Formula & Symmetry & Case & Method & Remark & Result & observed \\
\hline
trigonal Sn$_3$SeTe$_2$ & P$\bar{3}$m1, trigonal & substitutional antimony on the selenium site, 1/4 substitution & HSE06 & - & theoretical occupied-unoccupied gap 0.000 eV & - \\
tetragonal silver zinc aluminum selenide AgZn$_2$AlSe$_4$ & I$\bar{4}$2m, tetragonal & - & r2SCAN+SOC & doubtful: it includes the strain energy of another functional's geometry & ΔE$_f$ -0.78 eV/atom & - \\
rhombohedral ordered Ag$_3$In$_{0.5}$Al$_{0.5}$ & R$\bar{3}$, rhombohedral & - & SOGGA & - & theoretical band gap 0.00 eV & - \\
Sn4Hg2SeS2Te3 & Pm & - & PBE0-1/3 & - & theoretical band gap 1.66 eV & - \\
tetragonal RuPtAl$_2$ intermetallic & P4/mmm, tetragonal & - & optB88-vdW & - & density of electronic states g(E) within roughly 0.4 eV on either side of the Fermi level 0.193 states/eV per atom & - \\
AuCu3Sn2Bi2 & P3m1 & (11-20) surface, 8.6 Å film & r²SCAN & - & density of electronic states g(E) within roughly 0.2 eV on either side of the Fermi level 0.417 states/eV per atom & - \\
orthorhombic La$_2$Pd$_2$ZnSn intermetallic & Pmc2$_1$, orthorhombic & - & SOGGA & doubtful: it includes the strain energy of another functional's geometry & ΔE$_f$ -0.77 eV/atom & - \\
MgAuZn2 & I4/mmm & - & LDA & doubtful: it includes the strain energy of another functional's geometry & ΔE$_f$ -0.27 eV/atom & - \\
monoclinic indium magnesium selenide In$_8$MgSe$_7$ & Cm, monoclinic & intermediate pair configuration & BEEF-vdW & - & theoretical occupied-unoccupied gap 0.000 eV & - \\
cubic Ti$_6$CSb$_2$ & Fm$\bar{3}$m, cubic & (101)-oriented surface, 19.1 Å thick & HISS & doubtful: it includes the strain energy of another functional's geometry & surface energy γ 1.43 J m⁻² & - \\
monoclinic ordered Zn$_{0.25}$Hg$_{0.75}$S$_{0.5}$Se$_{0.5}$ & C2, monoclinic & - & PBEsol & - & transverse wave speed c$_T$ in a polycrystalline solid 1.577 km/s; Θ$_D$ (elastic) 179.8 K & - \\
hexagonal molybdenum telluride MoTe$_2$ & P6$_3$mc, hexagonal & isolated sheet, thickness 1 layer & rVV10 & - & valence band maximum below the vacuum level 5.01 eV & MoTe2 (P63/mmc): ionisation energy = 4.9 eV ((0001) face, photoemission) \\